DFT results

Compound, Space group, Functional, Remark, net magnetization [μB/atom]
orthorhombic Pa3Cr2Si3, Cmcm, r²SCAN, -, 0.00
orthorhombic Ti3Nb2Sb, Ama2, r²SCAN, the magnetic order is undecided, 0.26
FePdF4, Cmmm, r2SCAN+U, -, 0.33
trigonal CuSn2Bi3, P-3, r2SCAN+rVV10, -, 0.03
orthorhombic Ca2RuIn, Pmma, r²SCAN, -, 0.00
Ta3C, Immm, r²SCAN, -, 0.00
orthorhombic Ba3BiAs, Cmcm, r2SCAN+rVV10, -, 0.00
orthorhombic GaAl2BN4, Pmn21, r²SCAN, -, 0.00
cubic Ba2RuNbO6, Pm-3m, r²SCAN, -, 0.10
hexagonal MgVMo3N6, P6322, GGA-PBEsol, -, 0.09
MgFeGa, P4122, r²SCAN, -, 0.00
monoclinic AuCrSnTe5, Pm, r2SCAN+rVV10, -, 0.00
Bi2PtO6, P-31c, r2SCAN+rVV10, -, 0.00
monoclinic GeTeSe, P21/m, rev-vdW-DF2, -, 0.00
Mn3Fe9O16, Cm, r2SCAN+U, -, 0.75
Hf3Pd4P4, Pm, r²SCAN, -, 0.00
tetragonal VO, P42/mmc, r2SCAN+U, -, 0.00
cubic Co18Ni8Sn, Im-3m, r²SCAN, -, 1.48
monoclinic LiGdHfO4, C2/m, r²SCAN, the magnetic order is undecided, 0.00
orthorhombic In2CrO5, Pnma, r2SCAN+U, -, 0.25
B19 WIr, Pmma, r²SCAN, -, 0.00
Mn2CrS3, C2/c, r²SCAN, -, 0.00
rhombohedral PtTe, R-3m, r²SCAN, -, 0.00
monoclinic La2SiO4, P21/c, r²SCAN, -, 0.00
triclinic Rh5AuC4, P-1, r²SCAN, the magnetic order is undecided, 0.06
monoclinic Pd2TiO4, P2/m, HSEsol, -, 0.00
triclinic Sc7Zr2S11, P-1, r²SCAN, -, 0.00
SrMn7O8, P21, r2SCAN+U, -, 0.00
orthorhombic HfZrSe2, Pmma, r2SCAN+rVV10, -, 0.00
orthorhombic Pd2AuGaO5, Amm2, r²SCAN, -, 0.00
tetragonal Na4Mg4Pb3, I-4m2, r²SCAN, -, 0.00
orthorhombic Zr2Ir3Pt3, Pmmm, GGA-PBEsol, -, 0.00